Calculated properties

AuAgIn₂Sn₆ (C2, monoclinic), lattice fixed to that of AuCuIn₂Sn₆ by PBE+rVV10L -> computed band gap 0.0 eV
WMo₂S₄Se₂ (P3m1, trigonal), uniaxially strained by +2.25% along [1-100] by rev-vdW-DF2 -> cell parameter a 3.266 angstrom, unit-cell edge length c 18.69 angstrom, calculated density 6.454 g/cm3, average nearest-neighbor distance 2.443 angstrom, minimum first-shell coordination distance d_min of W 2.418 angstrom, largest W–ligand distance in the first coordination shell 2.554 angstrom
Ge₄N₄OS (Cm, monoclinic), under biaxial strain of -3% in the (001) plane by DFT-LDA -> electron effective mass 0.30 m₀
CSi₂ (Imm2, orthorhombic) by DFT (PBE) -> ΔHf 0.1 eV per atom
ZrSe₂ (P-3m1, trigonal), lattice fixed to that of PtSe₂ by PBE+D3(BJ) -> average nearest-neighbor distance 2.590 angstrom, ⟨dNN⟩ (Zr site, 6-fold coordination) 2.590 angstrom
Al₃AsSb₂ (P3m1, trigonal) by DFT (PBE) -> electron effective mass 0.19 m₀
In₃NPAs (P3m1, trigonal) by DFT-LDA -> ΔHf -0.1 eV per atom
SnHfSiO₆ (P2, monoclinic) by DFT-LDA -> electron effective mass 0.76 m₀
Pd₃RuGe₂Si₂ (Pm, monoclinic) by AM05 -> V/N 15 Å3/atom
ordered GeS₀.₂₅Se₀.₇₅ (Pm, monoclinic), uniaxially strained by +1% along [001] by rev-vdW-DF2 (remark: doubtful) -> hole effective mass mh* harmonically averaged over directions 0.554 m₀
ordered Zr₀.₅Ti₀.₅Si (P2₁/m, monoclinic), under biaxial strain of +1% in the (010) plane by DFT (PBE) -> D(E) averaged from about 0.2 eV below to about 0.2 eV above EF 0.332 states/eV per atom, strain energy 2.595 meV/atom, mean in-plane stress (negative in compression) 2.532 GPa
ordered W₀.₅Mo₀.₅O₃, two-dimensional (2D) nanosheet, isotropic in-plane strain of +2.4% by HSE03 (remark: doubtful) -> electron affinity (EA) 8.0 eV